Computed values

| crystal | space group | experiment | method | longitudinal sound velocity vl (polycrystalline average) [km/s] | transverse elastic wave velocity vt of the polycrystalline material [km/s] | Debye characteristic temperature from elastic data [K] |
|---|---|---|---|---|---|---|
| tetragonal Al2GeTe | I-42d | - | r2SCAN, from the elastic constants | 5.02 | 2.88 | 316 |
| scheelite-type CaWO4 | - | longitudinal speed of sound 4.553 km/s (tetragonal, 295 K, Hill average of single-crystal elastic constants), transverse speed of sound 2.466 km/s (tetragonal, 293 K, Hill average of single-crystal elastic constants), Debye temperature 246.5 K (from elastic constants extrapolated to 0 K, counting 2 ions (Ca, WO4) per formula unit) | r2SCAN, from the elastic constants | 4.70 | 2.50 | 351 |
| tetragonal Mn2Ga3 | P4/m | - | r2SCAN, from the elastic constants | 4.79 | 2.81 | 381 |